According to DFT-r2SCAN, an O vacancy with added H near the interface of HfO<sub>2</sub>/SiO<sub>2</sub> on Si(001) (model 2) (0.8 Å into the amorphous SiO2 from interface 1, the upper (001) face of Si against SiO2) (remark: one site in one model; the passivant doesn't stay bonded at the defect; its depth differs with its charge; not checked against measurements) has an E(products) − E(reactants) for passivation by atom exchange with molecular H<sub>2</sub>, with ε<sub>F</sub> at silicon midgap of 1.06 eV.

At the HISS level, Pt at the Si site with added H near the SiO<sub>2</sub>/Si(001) interface, interface structure 3 (3.4 Å into the Si from interface 1) (remark: one site in one model; not checked against measurements) shows an E(products) − E(reactants) for passivation by atom exchange with molecular H<sub>2</sub>, with ε<sub>F</sub> at silicon midgap of -0.09 eV.

According to DFT-HSE06, O-site N with added H close to the a-HfO<sub>2</sub>/a-In<sub>2</sub>O<sub>3</sub> interface (2.3 Å into the amorphous In2O3 from interface 1) (remark: one site in one model; includes a wider rearrangement of the stack; the passivant doesn't stay bonded at the defect; its depth differs with its charge; not checked against measurements) has a ΔE<sub>pass</sub> relative to H<sub>2</sub> molecules, E<sub>F</sub> at mid-gap of a-In<sub>2</sub>O<sub>3</sub> (negative = exothermic) of -2.46 eV.

At the r²SCAN+rVV10 level, an O dangling bond (backed by one Al) with added H near the interface of amorphous Al2O3 on monolayer MoS2 (0.3 Å into the amorphous Al2O3 from interface 2) (remark: one site in one model; includes a wider rearrangement of the stack; a lower structure may be missing; not checked against measurements) shows an E<sub>pass</sub> with H<sub>2</sub> molecules, E<sub>F</sub> at midgap of monolayer MoS<sub>2</sub>, negative means exothermic of -2.00 eV.

According to HISS, a vacant N site with H introduced at the defect near the boundary between Si<sub>3</sub>N<sub>4</sub> and (001)-oriented Si (0.3 Å into the amorphous Si3N4 from interface 1) (remark: one site in one model; the defect moves or rebonds away from this site; the passivant doesn't stay bonded at the defect; includes a wider rearrangement of the stack; not checked against measurements) has an E(products) − E(reactants) for passivation by atom exchange with molecular H<sub>2</sub>, with ε<sub>F</sub> at silicon midgap of 0.41 eV.

At the HISS level, Zn on Ga's site with added H near the interface of Si3N4 on the polar faces of GaN (3.5 Å into the GaN from interface 1, the Ga face, (0001), of GaN against Si3N4) (remark: one site in one model; its depth differs with its charge; not checked against measurements) shows a defect passivation energy with a reservoir of H<sub>2</sub> molecules and a mid-gap Fermi level in GaN (negative for an exothermic reaction) of -1.50 eV.

According to DFT-HSE06, (V_O + H) near the interface of polar-oriented GaN with overlying SiO<sub>2</sub> (2.5 Å into the amorphous SiO2 from interface 1, the Ga face, (0001), of GaN against SiO2) (remark: one site in one model; the defect moves or rebonds away from this site; the passivant doesn't stay bonded at the defect; not checked against measurements) has a defect passivation energy with a reservoir of H<sub>2</sub> molecules and a mid-gap Fermi level in GaN (negative for an exothermic reaction) of -0.85 eV.

According to DFT-r2SCAN, the V_O + 2H defect close to the orthorhombic HfO<sub>2</sub>(100)/amorphous SiO<sub>2</sub> interface (0.3 Å into the orthorhombic HfO2 from interface 1) (remark: one site in one model; includes a wider rearrangement of the stack; not checked against measurements) has an energy of the passivation reaction with H<sub>2</sub> molecules (negative if exothermic), Fermi energy at mid-gap of o-phase HfO<sub>2</sub> of -0.35 eV.